Q: What does DFT (r2SCAN) give for orthorhombic ZrSc5GaTe2 (zirconium scandium gallium telluride) (Amm2, No. 38)?
A: The average nearest-neighbor distance around Zr (CN = 11) is 3.123 Å.